First-principles data

| compound | space group | case | method | energy relative to the unstrained structure [meV atom⁻¹] | average of the two in-plane principal stresses (tension taken as positive) [GPa] |
|---|---|---|---|---|---|
| LaRu2Cd2B | P4/mmm | +1.5% biaxial strain in the (001) plane | PET-MAD-S 1.6 (machine-learned potential) | 5.536 | 3.182 |
| ScGaN2 | P4/mmm | -0.5% biaxial strain in the (100) plane | PET-OMAD-S (machine-learned potential) | 0.886 | -2.628 |